First-principles data

Q: What does r2SCAN meta-GGA give for SrBiO2I (Cmcm)?
A: The band gap temperature coefficient near 300 K at fixed lattice (r2SCAN phonons) is -0.528 meV/K.